Compound, Space group, Case, Functional, Remark, Result
BiMn2SbO6, R3, spins alternating (0001) planes, DFT-PBEsol, -, computed electronic band gap 0.29 eV
ScTaO4, Cmc21, -, DFT-PBE, -, ΔHf -3.07 eV atom⁻¹
AlInCdO4, Imma, ε_biax = -1.2% in the (001) plane, DFT-PBE, -, total energy per atom referenced to zero strain 1.926 meV atom⁻¹; mean biaxial stress (tension positive) -1.921 GPa
PbLi, Fd-3m, -, DFT-PBEsol, without LO-TO splitting, highest optical phonon frequency at Γ 215 cm^-1